Simulation summary

orthorhombic Zr$_{2}$Rh$_{3}$Ir$_{3}$ in Pmmm / DFT-r2SCAN / volume-normalized absorption cross section of a small nanosphere in water (400–700 nm): 11 μm²/μm³ / volume-normalized absorption cross section of a small nanosphere in water (700–1350 nm): 3.7 μm²/μm³
LaGdN2 in R-3m / DFT-r2SCAN / average spin moment m$_{s}$ per Gd site including the moments it induces: 7 μ_B
orthorhombic Ni$_{2}$CuIn in Pmmn / DFT-r2SCAN / Fermi-level density of states: 0.44 per eV per atom
TaPd8 in I4/mmm / DFT-r2SCAN / (ρλ)_max (worst transport axis): 11.6 ×10⁻¹⁶ Ω m²
orthorhombic W$_{2}$CoB$_{2}$ in Immm / DFT-r2SCAN / number of electrons in occupied 5d states per W atom: 4.9 / occupied W 5d band center relative to the Fermi level: -3.92 eV / number of electrons in occupied 3d states per Co atom: 7.8 / occupied Co 3d band center relative to the Fermi level: -2.45 eV / number of electrons in occupied 2p states per B atom: 2.6 / occupied B 2p band center relative to the Fermi level: -5.25 eV
monoclinic Tl$_{2}$SeBr$_{6}$ in P2$_{1}$/c / r2SCAN+rVV10 / mean Tl Bader volume: 31.0 Å³ / mean Se Bader volume: 15.6 Å³ / mean Br Bader volume: 32.7 Å³
orthorhombic CaPdBi in Pnma / DFT-r2SCAN / plasma frequency: 3.56 eV / rms Fermi velocity ⟨v_F²⟩^(1/2): 4.91 ×10⁵ m/s / bulk resistivity × electron mean free path: 20.3 ×10⁻¹⁶ Ω m² / minimum plasma frequency: 3.10 eV / maximum plasma energy ħω_p: 4.20 eV / ρ × λ (best axis): 14.3 ×10⁻¹⁶ Ω m²
Sc6Ni5Ru in Cmmm / DFT-r2SCAN / theoretical band gap: 0.00 eV
CaPd4Ga8 in I4/mmm / DFT-r2SCAN / volume-normalized absorption cross section of a small nanosphere in water (400–700 nm): 15 μm²/μm³ / volume-normalized absorption cross section of a small nanosphere in water (700–1350 nm): 4.2 μm²/μm³
rhombohedral LaAu$_{3}$Te$_{3}$ in R$\bar{3}$ / r2SCAN+rVV10 / mean La Bader volume: 22.0 Å³ / mean Au Bader volume: 27.0 Å³ / mean Te Bader volume: 32.6 Å³
tetragonal CsZn4P3 in P4/mmm, No. 123 / DFT-r2SCAN / electron effective mass in the ab plane: 0.17 m₀ / m$_{e}$* along c: 28 m₀
trigonal Sc$_{2}$Pd$_{4}$In$_{3}$ in P$\bar{3}$m1 / DFT-r2SCAN / optical dielectric constant (real part, 633 nm): -2.0 / imaginary part of the dielectric constant at a wavelength of 633 nm: 11
rhombohedral Na$_{2}$AgInBr$_{6}$ in R3 / r2SCAN+rVV10 / ΔE$_{f}$: -1.19 eV atom⁻¹
orthorhombic SrCu$_{6}$Al$_{6}$ in Immm / DFT-r2SCAN / volume: 14.8 Å³ per atom
tetragonal Nb$_{3}$Mn$_{4}$Al in P4/mmm / DFT-r2SCAN / average Bader charge of Nb: 0.62 e / average Bader charge of Mn: -0.55 e / average Bader charge of Al: 0.31 e
orthorhombic Co$_{5}$Ru in Amm2 / DFT-r2SCAN / plasma frequency: 5.01 eV / rms Fermi velocity ⟨v_F²⟩^(1/2): 3.71 ×10⁵ m/s / bulk resistivity × electron mean free path: 8.57 ×10⁻¹⁶ Ω m² / minimum plasma frequency: 4.49 eV / maximum plasma energy ħω_p: 5.81 eV / ρ × λ (best axis): 6.94 ×10⁻¹⁶ Ω m²